Q: What does DFT (r2SCAN) give for Ag2ScRuO5 (P21/c)?
A: The volume is 13.0 Å³/atom.

Task: estimate the DFT (r2SCAN) result for monoclinic Ta$_{3}$Te (C2/m) (without spin polarization).
Answer: volume 22.4 Å³/atom